{"formula": "1T-ferrous chloride", "sg": "P-3m1, No. 164", "case": "ultrathin sheet, 1L", "xc": "PW91", "electronic density of states near the Fermi level (within about 0.2 eV) [states/eV per atom]": 0.761, "spin polarisation of the electronic states near the Fermi level [%]": -100, "largest local spin magnetic moment μ_spin [μB]": 3.531}
{"formula": "BPC2", "sg": "P2221", "case": "(110) surface, 8.6 Å film", "xc": "HSE06@PBE", "E_vac − E_CBM [eV]": 4.4}
{"formula": "orthorhombic ordered Nb₀.₅Ta₀.₅Si", "sg": "Pmm2, No. 25", "xc": "DFT-PBE", "electronic density of states near the Fermi level (within about 0.4 eV) [states/eV per atom]": 0.402}
{"formula": "orthorhombic Ag₂Bi₂TeSCl₄", "sg": "Amm2, No. 38", "xc": "DFT (LDA)", "harmonic mean of the directional hole effective masses [mₑ]": 0.943}
{"formula": "trigonal Y₂ScTl₉", "sg": "P-3m1, No. 164", "xc": "DFT (LDA)", "electronic density of states near the Fermi level (within about 0.4 eV) [states/eV per atom]": 0.513}
{"formula": "orthorhombic HfNbTi₂O₈", "sg": "Cmm2, No. 35", "case": "neutral missing Ti atom (v_Ti) (site 2 of 2), 24-atom supercell, referenced to the pure elements", "xc": "DFT-PBEsol", "formation enthalpy [eV]": 9.3}
{"formula": "shcherbinaite (vanadium pentoxide)", "case": "ultrathin sheet, thickness of 2 layers", "xc": "PBE+D3(BJ)", "valence band maximum below the vacuum level [eV]": 8.8}
{"formula": "tetragonal Mg₂SiGeAs₄", "sg": "I-4, No. 82", "xc": "SevenNet-0 (machine-learned potential)", "VRH shear modulus G [GPa]": 16.88, "Young's modulus (Voigt–Reuss–Hill average) [GPa]": 45.78, "highest phonon frequency at q = 0 for the cell used in the calculation [cm-1]": 337.3, "ΔH_mix relative to MgGeAs₂ (I-42d) and MgSiAs₂ (I-42d) [meV atom⁻¹]": 1.029, "Voigt-Reuss-Hill Poisson ratio ν_VRH": 0.356, "v_L (polycrystal) [km/s]": 4.480}